{"formula": "Cu₂HgSiO₄", "sg": "#31", "case": "(100) face", "xc": "DFT-r2SCAN", "surface energy [J m-2]": 0.49}
{"formula": "Sr₂Be₂O₃Te", "sg": "#174", "xc": "DFT-HSE06", "calculated bandgap energy [eV]": 3.48}